[r2SCAN] Ba3OsN3 (P63/m): energy of hydrolysis to NH3 = -3.21 eV per H₂O